| compound | space group | case | functional | remark | result |
|---|---|---|---|---|---|
| the gas-phase reaction cyclo[C(CH2)CHCHCHCH] → cyclo[C(CH2)CHCCHCH] + H | - | - | optB88-vdW//PBE0-D3(BJ) | not checked against measurements | molar enthalpy of reaction at 298 K 477.1 kJ/mol |
| bare W(110) slab | - | MoOCl4 adsorbed on a full inhibitor layer of pyridine (bound by pyridine → C5H4N* + ½ H2; 4.7 per nm²), 1.48 nm² periodic slab model | r2SCAN+rVV10 | not checked against measurements; the adsorbed precursor is ionized, so this holds only at about one per cell | molecular ΔE_ads (negative for binding) -2.57 eV |
| the aqueous reaction [BF4]⁻ + H2O → HF + [BF3(OH)]⁻ | - | undissociated molecules at 1 mol/L in pure water, no explicit solvent | r2SCAN-D4/SMD//B3LYP-D4 | ωB97M-V favors borates' fluorination far too much, to judge by measurements; the continuum hydrates HF too weakly | Gibbs free energy change for the reaction at 25 °C 52.0 kJ/mol |
| CH3CH2CH2CH2 adsorbed on Si-terminated ZrSi2(021) (axes c < a < b) | - | - | optB88-vdW//rev-vdW-DF2 | the same calculation in rev-vdW-DF2 missed its lab check | formation energy w.r.t. CH4(g) + H2(g) 1.35 eV |
| β-Ga2O3 | C2/m | Co on Ga's site, charge +1, spin 1/2, on the Ga site with 6 O at a mean 2.00 Å, about Cs symmetry, nucleus: O with 1 Co at 1.84 Å and 2 Ga at 1.88 Å, 1.84 Å from the atom with the most spin | r2SCAN on HSE06 geometries | in a test radical the isotropic part was over 25% off the all-electron value | a_iso(¹⁷O) -16.8 MHz; anisotropic ¹⁷O hyperfine coupling constant b (A∥ = a + 2b) -21.2 MHz |
| gas-phase reaction MoO2Br2 + B(OH)(OSiH3)2 → MoO(OB(OSiH3)2)(OH)Br2 | - | second reactant: a molecular model of boron's hydroxyl; surface modeled: silica | transition-state theory with Eckart tunneling on PBE0-D3(BJ)//ωB97X-D3(BJ) | not checked against measurements; part of the path wasn't followed, so the barrier may be higher | common logarithm of the high-pressure limiting rate coefficient in cm³ molecule⁻¹ s⁻¹ at 100 °C -26.7; common logarithm of the high-pressure limiting rate coefficient in cm³ molecule⁻¹ s⁻¹ at 200 °C -24.6; common logarithm of the high-pressure limiting rate coefficient in cm³ molecule⁻¹ s⁻¹ at 300 °C -23.1; common logarithm of the high-pressure limiting rate coefficient in cm³ molecule⁻¹ s⁻¹ at 400 °C -22.1 |
| the gas-phase dissociative ionization e⁻ + MoFCl5 → MoCl5 + F⁺ + 2 e⁻ | - | - | ωB97M-V//ωB97X-D3(BJ) | not checked against measurements | minimum energy thermochemically required for the reaction at 0 K 19.94 eV |
| α-cristobalite SiO2(101) with 4.9 single silanols per nm² | - | reaction O-HfCl3* + N2H4 → O-HfCl2(NHNH2)* + HCl (co-reactant's ligand exchange; following O-H* + HfCl4 → O-HfCl3* + HCl; the grafted Hf is bonded to one O and one OH of the surface), 1.63 nm² cell | HSE06-D3(BJ)//r2SCAN+rVV10 | r2SCAN+rVV10 missed its lab check on barriers; the saddle may be that of another motion | forward reaction barrier from the adsorbed state 1.55 eV; transition-state energy relative to the separated reactants 0.16 eV; reverse activation barrier measured from the adsorbed final state 0.02 eV; overall activation energy, largest rise from any state to a later one, with desorption included 1.89 eV |
| Ag_Rh in RhSi(011) (structure type MnP, Si termination, depth 3.3 Å) | - | indexed with b < a < c | rev-vdW-DF2 | this method missed its lab check on pure metals | ΔE_sub (Ag from Ag(s), Rh to Rh(s)) 2.01 eV |
| PtAl | P213 | off-center O on Pt's site | r²SCAN | - | defect relaxation volume (216-site supercell) -0.1 Å^3; separation between the defect atom and its nearest Al neighbour 1.84 Å; off-center displacement of the O defect atom 1.15 Å; net atomic charge of the O defect atom from Bader analysis -1.75 e |
| Al(C2H5)3 adsorbed on the C2H5-precovered (3.2 nm⁻²), Al/Ni-terminated NiAl(110) surface | - | periodic surface cell of 0.94 square nanometres | RPBE//rev-vdW-DF2 | the same calculation in rev-vdW-DF2 missed its lab check on clean surfaces | E_ads (negative if bound) 1.24 eV; change in adsorbate binding energy from the clean surface (positive = weakened, negative = strengthened) 1.08 eV |
| 2 atomic planes of hcp Ru(0001) sandwiched between two fcc Ir(111) electrodes | - | bottom layer first, strain ≤ 0.4%, close-packed directions parallel, both leads aligned | PBEsol | the same calculation in r2SCAN missed its lab check; an idealized interface | Ru/upper Ir interface work of adhesion 5.88 J/m² |
| isolated neutral C–Zr diatomic system | - | lowest state identified, spin-unrestricted SCF | scalar-relativistic r2SCAN | - | expectation value of the total spin-squared operator S² at r = 0.4 Å 2.05; expectation value of the total spin-squared operator S² at r = 0.45 Å 2.01; expectation value of the total spin-squared operator S² at r = 0.5 Å 1.00; expectation value of the total spin-squared operator S² at r = 0.6 Å 1.00; expectation value of the total spin-squared operator S² at r = 0.7 Å 2.00; expectation value of the total spin-squared operator S² at r = 0.8 Å 2.00 |
| Zn-substituted InAs (F-43m, 1.56% Zn occupancy on the In site, 2.8×10²⁰ cm⁻³) | - | neutral dopant repeated periodically, cell clamped at the dopant-free r2SCAN+rVV10 lattice, SO coupling ignored | r²SCAN | not checked against measurements | Fermi level position below the VBM in a rigid-band model of the undoped host with the same number of holes 0.115 eV; electronic density of states at E_F from the undoped band structure, held rigid with the same number of valence band holes 3.7e+21 per eV per cm³ |
| amorphous InGaZnO4 (cooled at 3 K/ps) | - | O atom (bonded to 1 In, 1 Ga and 1 Zn; 2.47 Å from the defect) at interstitial H (charge -1; as H on metal; nearest metals Zn at 1.7 Å, In at 2.0 Å, Ga at 2.4 Å, Zn at 3.0 Å and Ga at 3.1 Å) | r²SCAN | not checked against measurements; a learned potential made the glass; usually not the lowest form at this charge; without the cell's charged background, about 0.2 eV higher per unit of positive charge; with the core hole its sign may differ | initial-state O 1s core-level binding energy shift relative to the O average in the defect-free film -0.56 eV; O 1s BE shift (initial state only, same atom, defective minus pristine) -0.54 eV |
| wurtzite Ga0.75Sc0.25N doped with O (12.5% of anion sites), charge-compensated by cation vacancies (4.17% of cation sites) | - | unstressed, one Ga34Sc12N42O6 SQS, uniform polarity inversion across the flat-layer hexagonal state | r2SCAN+rVV10 | this method missed its lab check; real films switch at far lower fields | intrinsic E_c from the steepest slope of the path (forward) 26.0 MV/cm; ideal coercive field from the steepest point of the switching energy profile, backward 25.5 MV/cm |
| Cr_Mo+V_S defect complex in free-standing 2H-MoS2 single layer | - | - | rev-vdW-DF2 | such values missed their lab check | (-2/-1) level relative to the valence band maximum 2.56 eV; (-2/-1) level's depth below the conduction band minimum -0.83 eV; CTL (-1/-2) w.r.t. vacuum -3.60 eV |
| diamond cubic silicon | - | S(Si)-H(i) associate, charge state +1, C_3v symmetry | RPBE at r2SCAN's lattice | - | H-Si bond distance at the defect in the 64-site cell with one k-point 1.539 Å; average S–Si bond length (3 bonds of the defect S, 64-site supercell, single k-point) 2.336 Å |
| adsorbed cyclo-C(CH)CHCHCHCH on the (211) surface of iridium | - | - | optB88-vdW//rev-vdW-DF2 | the same calculation in rev-vdW-DF2 missed its lab check | formation energy w.r.t. CH4(g) + H2(g) 4.87 eV |
| O-loss channel forming IrO2⁻ in DEA to gaseous IrO3 | - | - | ωB97M-V//ωB97X-D3(BJ) | not checked against measurements | minimum energy thermochemically required for the reaction at 0 K 0.59 eV |
| [RuF3(H2O)3] (solvent: water) | - | six-coordinate octahedral, total spin 1/2 | B3LYP-D4/C-PCM with 12 explicit outer waters | - | mean bond length ⟨Ru–F⟩ 1.994 Å; ⟨r(Ru–OH2)⟩ 2.084 Å; n_HB donated to outer-shell waters 6; no. of H-bonds accepted from outer H₂O 6 |
| non-crystalline In–Ga–Zn oxide with [In]:[Ga]:[Zn] = 4:2:3 | - | Zn atom (bonded to 4 O at 1.95 to 2.08 Å), quenched, defect-free, sample ID 2 | LAK on r2SCAN geometries | such values missed their lab check; a learned potential made the glass | ⁶⁷Zn NMR quadrupolar coupling parameter C_Q -16.8 MHz |
| the reaction H2O* + I* → HI* + OH* on Ni(111) | - | - | harmonic transition-state theory on optB88-vdW//rev-vdW-DF2 | the same calculation in rev-vdW-DF2 missed its lab check on barriers | log10(k_f/s⁻¹) at 200 °C, per site at unit coverages -5.9; log10(k_f/s⁻¹) at 300 °C, per site at unit coverages -2.8; log10(k_f/s⁻¹) at 400 °C, per site at unit coverages -0.7; log10 of the reverse rate constant in s⁻¹ at 300 °C, per site at unit coverages 10.3 |
| clean (001)-oriented C54 TiSi2 surface | - | surface Si atom (bonded to 2 Si and 4 Ti, and to Co of the adsorbate; level with the adsorbate-free surface's top heavy atom; one of 2 alike) beside intact adsorbed CoCp2, adsorbed at an areal density of 0.64/nm² | RPBE ΔSCF on r2SCAN+rVV10 geometries | its lab check passed, but had no case like this; the thin slab distorts; the surface is metastable, as it has a lower form; partly dissociated, with a bond stretched by over 18% | E_B(Si 2p3/2) (E_F = 0, calibrated to one experimental line) 99.16 eV; ΔE_B(Si 2p3/2) relative to the substrate line 0.09 eV |
| Si–H oxidation in SiH(GeH3)F–H (SiGe model cluster) by HO2⁻(aq) | - | reactants plus 3 explicit H2O, etchant conc. 1 M, multistep oxidative route | ωB97M-V/SMD//B3LYP-D4 | this method missed its lab check | electronic complexation energy (reactant complex minus separated reactants) -18.7 kJ/mol; electronic energy of the intermediate adduct with respect to the isolated reactants -95.8 kJ/mol; electronic energy of the exit-channel complex relative to the separated-reactant asymptote -514.1 kJ/mol |
| rutile TiO2 | - | (101) film clamped to the lattice of RuO2, space group P21/c, the ideal rutile cell's axes, single domain at 0 K and fixed strain | PBEsol | the same calculation in r2SCAN+rVV10 missed its lab check; undoped rutile TiO2 comes out much too soft | relative permittivity normal to the film between −1 and +1 MV/cm 323; through-thickness polarization induced by a 1 MV/cm field 28.47 μC cm⁻²; stored energy density at an out-of-plane field of 1 MV/cm 10.81 J/cm³ |
| the gas-phase dissociation BBr3(NCMe) → BBr2(NCMe) + Br | - | NCMe: acetonitrile | PBE0-D3(BJ)//ωB97X-D3(BJ) | not checked against measurements | BDE(0 K) 2.80 eV |
| reaction Ru(acac)(CO)* → Ru(acac)* + CO* on Al-terminated RuAl(100) | - | acac: acetylacetonate | RPBE//rev-vdW-DF2 | this method puts whole depositions too far uphill | ΔE of reaction with adsorbates at infinite separation 1.17 eV |
| carbon-doped oxide (SiCOH) with one CH3 per Si (amorphous Si22C22O33H66 model) | - | reaction Si-CH3 + HF → Si-F + CH4 of one molecule with one Si-CH3 bond, typical-bond average, N = 3 | rev-vdW-DF2 on r2SCAN+rVV10 geometries | barely checked against measurements; the glass is a bond-switching model; probably about 0.2 eV too low, to judge by coupled cluster on molecules | saddle-point energy (isolated molecule + pristine glass taken as zero) 1.46 eV; activation energy relative to the molecule's lowest-energy state next to the bond 1.92 eV |
| amorphous Al2O3 with 7.2 OH per nm² | - | Mo(CO)6 adsorbed on a full inhibitor layer of iodoethane (bound by EtI + H* → C2H5* + HI; 4.5 per nm²), 1.11 nm² cell | transition-state theory on rev-vdW-DF2//r2SCAN+rVV10 | not checked against measurements; one patch of a glass that a learned potential made; the slab has a lower form; with estimated vibrations | molecular desorption activation energy from the local Arrhenius slope at 250 °C 0.38 eV; decadic logarithm of the molecular desorption rate constant in s⁻¹ at 150 °C 11.9; decadic logarithm of the molecular desorption rate constant in s⁻¹ at 250 °C 12.8 |
| gaseous Zr(MeCp)⁺ | - | triplet, cation of: (methylcyclopentadienyl)zirconium | PBE0-D3(BJ)//ωB97X-D3(BJ) | the singlet is spin-contaminated, so the true gap is probably about twice this | singlet–triplet electronic energy gap (E_S − E_T) 0.16 eV |
| bare NiSi (010) substrate (Pnma axes, b < a, c) | - | Al atom (in C4H10Al; bonded to 2 C, and to 2 Ni of the surface) of reacted AlEt3 (split into C4H10Al (on Ni) and C2H5 (on Si)), adsorbed at an areal density of 0.89/nm² | PBEsol ΔSCF on r2SCAN+rVV10 geometries | its lab check passed, but had no case like this; the thin slab distorts; the surface is metastable, as it has a lower form; its calibration, in a metal, may not carry over; other products may be lower | E_B(Al 2p3/2) (E_F = 0, calibrated to one experimental line) 72.81 eV |